Calculated properties

compound, space group, case, functional, remark, result
NbTaK2O6, "C2, No. 5", -, r2SCAN+rVV10, doubtful: it includes the strain energy of another functional's geometry, E_f -2.7 eV/atom
Al3In2P3As2, "R3m, No. 160", +2.4% biaxial strain in the (0001) plane, GFN1-xTB (tight binding), -, volume per atom 24 Å^3/atom